Calculated properties

1. Au2NiIn (I-4m2): DFT-PBEsol enthalpy of formation -0.1 eV/atom
2. C2SiSnV4 (P-6m2), cell parameters taken from V4GaSnC2: DFT-HSE06 calculated band gap 0.0 eV